{"formula": "WTiCrN₃", "sg": "P3m1", "xc": "PBEsol", "bulk modulus [GPa]": 344}
{"formula": "Mg₂B", "sg": "P-3m1", "xc": "HSE06", "bulk modulus [GPa]": 69}